## substrate-free ZrO₂ film with a thickness of 8 cation layers, cut parallel to the (011) plane of the polar Pca21 crystal, polar c axis, F⁻ adsorption on the positive face and H⁺ adsorption on the negative face, 1 of each per 38 Å² surface cell
r²SCAN+rVV10 results
remark: not checked against measurements
(d_7,8 − d_bulk)/d_bulk for cation planes numbered from the +P face: -9.7 %

## a free-standing (011) film of 8 cation layers cut from monoclinic (P21/c) Hf0.5Zr0.5O2, Hf and Zr in alternate planes, with 1 × (O replaced by 2 F) on each face per 38 Å² cell
r²SCAN+rVV10 results
remark: not checked against measurements
deviation of the cation interplanar spacing d_7,8 from its bulk value (planes indexed from the higher-vacuum-level surface): -7.3 %